CuYSTe [#14] / r2SCAN / calculated E_g 0.71 eV
Hf2ZrNiPd3As4 [Cm] / B1WC / calculated E_g 0.89 eV
Zn4Hg2Cd2Se7S [#6] / vdW-DF / calculated E_g 0.43 eV
InAu2SbBi2 [#8] / HSEsol / calculated E_g 0.00 eV